Computed values

Q: What does r²SCAN+U fit to orders, Monte Carlo give for cubic potassium hexafluorochromate(IV)?
A: The Curie temperature from exchange parameters fitted to energies of magnetic configurations is 1 K.